Computed values

compound	symmetry	case	theory	net spin on the atom (in its Voronoi cell) [electrons]
monoclinic HfO2	#14	Lu_{Hf}–F_{O}, charge +1, spin 1/2, on the O site with 3 Hf at a mean 2.08 Å, about C1 symmetry, nucleus: F with 2 Hf at 2.11 to 2.27 Å and 1 Lu at 2.22 Å, part of the defect, 2.8 Å from the atom with the most spin	r²SCAN on HSE06 geometries	0.000